Simulation summary

r2SCAN+rVV10 run on otherwise bare InP(001)(2×4) mixed-dimer surface, reaction AsH3(g) + Cl* → AsH2* + HCl(g) (exchange with a surface group; the molecule's H atom bonds to the surface group's Cl atom, and the rest of the molecule stays on the surface) at a surface In atom, H adsorbed on a neighbouring P atom, 2.77 nm² slab cell finished: net charge of the reacting In atom from Bader analysis of the transition state = 0.54 e, net charge of the reacting Cl atom from Bader analysis of the transition state = -0.48 e, net charge of the reacting As atom from Bader analysis of the transition state = 0.20 e, net charge of the reacting H atom from Bader analysis of the transition state = 0.31 e
r2SCAN+rVV10 run on fluorinated In2O3(111) surface of the bixbyite phase at a F coverage of 3.4 nm⁻², ligand transfer F* + Si(CH3)3(NMe2) → NMe2* + SiF(CH3)3, which hands NMe2 to a top In atom (originally bonded to 3 O and 3 F), 1.78 nm^2 surface supercell finished: Bader charge of the reacting In atom in the activated complex = 1.89 e, Bader charge of the reacting F atom in the activated complex = -0.88 e, Bader charge of the reacting Si atom in the activated complex = 2.98 e, Bader charge of the reacting N atom in the activated complex = -1.22 e
r2SCAN+rVV10 run on hydroxylated rutile SnO2 (110) surface with terminal and bridging OH densities of 4.7 and 4.7 nm⁻² respectively, reaction O-InMe2* + H2O → O-InMe(OH)* + CH4 (co-reactant's ligand exchange; following O-H* + InMe3 → O-InMe2* + CH4; the grafted In is bonded to one O and one OH of the surface), periodic surface cell, 1.29 nm² (remark: sensitive to the slab's thickness) finished: net charge of the reacting In atom from Bader analysis of the transition state = 1.64 e, net charge of the reacting C atom from Bader analysis of the transition state = -0.47 e
r2SCAN+rVV10 run on clean InN(10-10), reaction Ga(CH3)3(g) → Ga(CH3)2* + CH3* (dissociative adsorption; Ga(CH3)2 goes to the N atom and CH3 to the In atom) at two bonded surface atoms (bare In and bare N), 1.61 nm² cell finished: net charge of the reacting In atom from Bader analysis of the transition state = 1.54 e, net charge of the reacting N atom from Bader analysis of the transition state = -1.56 e, net charge of the reacting Ga atom from Bader analysis of the transition state = 1.39 e, net charge of the reacting C atom from Bader analysis of the transition state = -0.45 e
r2SCAN+rVV10 run on bare In0.5Ga0.5As(110), etch step *AsH2 + *AsH → *As + AsH3(g) (AsH3 forming from AsH2 and a neighbouring AsH; once the site has reacted with 3 HF), 1.46 nm² cell (remark: the alloy is an ordered stand-in; the saddle covers only a later part of the step) finished: Bader charge of the reacting In atom in the activated complex = 1.00 e, Bader charge of the reacting Ga atom in the activated complex = 1.05 e, Bader charge of the reacting H atom in the activated complex = 0.04 e